Computed values

| Crystal | Space group | Case | Method | Calculated bandgap [eV] |
|---|---|---|---|---|
| AgPd2RhSc4 | R-3m | (10-10) slab, 5.3 Å thick film | DFT (PBEsol) | 0.0 |